* gaseous SiCpCl3, name: trichloro(cyclopentadienyl)silane: ωB97X-D3(BJ) smallest Cl–Si–Cp bond angle 88 deg, widest Cl-Si-Cp bond angle 120 deg